1. RhAsS (P2$_1$3, no. 198), carriers: electrons: HSE minimum vertical separation between the two lowest conduction bands near the CBM (HSE06, up to 5 eV) 0.00 eV